Simulation summary

AgGe2As3 (space group #9)
functional: MACE-MPA-0 (machine-learned potential)
heat of formation: 0.0 eV atom⁻¹

TlNO2 (space group #152)
functional: vdW-DF
heat of formation: -0.6 eV atom⁻¹
measured: TlNO2 (cubic, Pm-3m): formation enthalpy = -142 kJ/mol, or -0.368 eV/atom (298 K)

LaFe (space group #166)
functional: WC
remark: doubtful: it includes the strain energy of another functional's geometry
heat of formation: 0.1 eV atom⁻¹

Y8CoAg2 (space group #12)
functional: PET-OMat-S (machine-learned potential)
heat of formation: -0.1 eV atom⁻¹

Ag2ZnSiO4 (space group #7)
functional: SevenNet-0 (machine-learned potential)
heat of formation: -1.4 eV atom⁻¹

AgAu3In8 (space group #89)
functional: DFT (PBEsol)
heat of formation: -0.2 eV atom⁻¹

Ir4Al2InSn3 (space group #6)
functional: r2SCAN+rVV10
heat of formation: -0.4 eV atom⁻¹

LaY5Bi6 (space group #12)
functional: r2SCAN+SOC
remark: doubtful: it includes the strain energy of another functional's geometry
heat of formation: -1.1 eV atom⁻¹

Fe2Ni3Al3 (space group #38)
functional: DFT-LDA
remark: doubtful
heat of formation: -0.5 eV atom⁻¹

Y2TiMnGa2B (space group #8)
functional: r2SCAN meta-GGA
heat of formation: -0.5 eV atom⁻¹

ZrAuIn (space group F-43m)
functional: BLYP
remark: doubtful: it includes the strain energy of another functional's geometry
heat of formation: -0.5 eV atom⁻¹

VRuCoGa (space group F-43m)
functional: r2SCAN meta-GGA
heat of formation: -0.4 eV atom⁻¹

Zr6PdSe2 (space group P-62m)
functional: TM
remark: doubtful: it includes the strain energy of another functional's geometry
heat of formation: -0.8 eV atom⁻¹

BaAu2Sn (space group P63/mmc)
functional: vdW-DF-cx
remark: doubtful: it includes the strain energy of another functional's geometry
heat of formation: -0.6 eV atom⁻¹

Ag3TeS3F (space group #160)
functional: SevenNet-0 (machine-learned potential)
remark: doubtful: it relaxed to a cell whose proportions differ from the given one's by over 8%
heat of formation: -0.3 eV atom⁻¹

Sr4Pt2Pd (space group R-3m)
functional: vdW-DF-C09
heat of formation: -0.7 eV atom⁻¹